{"formula": "niobium platinum nitride (Nb₃PtN)", "sg": "No. 63", "xc": "r2SCAN", "remark": "elastically unstable", "elastic stiffness constant C11 [GPa]": 313, "elastic stiffness constant C12 [GPa]": 201, "elastic stiffness constant C13 [GPa]": 213, "elastic stiffness constant C22 [GPa]": 332, "elastic stiffness constant C23 [GPa]": 174, "elastic stiffness constant C33 [GPa]": 405}
{"formula": "intermetallic MgAu₃Ga", "sg": "No. 59", "xc": "r2SCAN", "Au 5d projected DOS at the Fermi level (states/eV per Au atom)": 0.087, "Ga 4s projected DOS at the Fermi level (states/eV per Ga atom)": 0.12, "Ga 4p projected DOS at the Fermi level (states/eV per Ga atom)": 0.54}
{"formula": "intermetallic ZrAgAuIn", "sg": "No. 216", "case": "197Au Mössbauer spectroscopy", "xc": "r2SCAN", "nuclear quadrupole splitting of Au [mm/s]": 0.00}
{"formula": "intermetallic CaRuZn", "sg": "No. 74", "xc": "r2SCAN", "N(E_F) [per eV per atom]": 0.53}
{"formula": "intermetallic Sr₂AgAu", "sg": "No. 38", "xc": "r2SCAN", "number of 4d electrons per silver atom in filled states": 9.9, "silver 4d band centre (filled states only, Fermi level at zero) [eV]": -5.14, "number of 5d electrons per gold atom in filled states": 9.9, "gold 5d band centre (filled states only, Fermi level at zero) [eV]": -4.62}
{"formula": "intermetallic YIr₄Zn₈", "sg": "No. 139", "xc": "r2SCAN", "Y 4d projected DOS at the Fermi level (states/eV per Y atom)": 0.66, "Ir 5d projected DOS at the Fermi level (states/eV per Ir atom)": 0.41, "Zn 3d projected DOS at the Fermi level (states/eV per Zn atom)": 0.013}
{"formula": "C₁₀H₆CaN₄O₄", "sg": "No. 141", "xc": "HSE06", "calculated VBM–CBM gap [eV]": 4.62}
{"formula": "ZrNiRhGa", "sg": "I-4m2", "xc": "r2SCAN", "CIELAB lightness": 80, "CIELAB a* (+ red, − green)": -4, "CIELAB yellow-blue coordinate b*": 4, "colour coordinate C* (CIELAB)": 5}
{"formula": "AgNiBr4", "sg": "P2/m", "xc": "r2SCAN+U+rVV10", "enthalpy of formation [eV per atom]": -0.45}
{"formula": "H₂SiSr₃", "sg": "No. 63", "xc": "r2SCAN+rVV10", "electron DOS mass m_de [m_0]": 0.36, "N_C (300 K) [cm⁻³]": 5.5e+18, "energy separation between the two lowest conduction bands [eV]": 0.66, "m_h [m_0]": 1.2, "m_dh* [m_0]": 1.8, "effective density of states in the valence band at 300 K [cm⁻³]": 5.9e+19}
{"formula": "intermetallic Ca₂Pt₂Au", "sg": "No. 71", "xc": "r2SCAN", "hyperbolic spectral bandwidth Δ(ħω) [eV]": 0.00, "⟨ε_2^inter⟩ (800–2500 nm)": 23}
{"formula": "Mo3Mn8Ru", "sg": "P3m1", "xc": "r2SCAN", "Mo 4d projected DOS at the Fermi level (states/eV per Mo atom)": 1.05, "Mn 3d projected DOS at the Fermi level (states/eV per Mn atom)": 0.71, "Ru 4d projected DOS at the Fermi level (states/eV per Ru atom)": 0.84}